Within r²SCAN, Mo2Ru3 (P-3m1) is found to have a lattice parameter a of 2.730 angstrom, a cell length c of 22.47 angstrom, a D_calc of 11.34 g cm⁻³ and an average nearest-neighbor distance of 2.672 angstrom.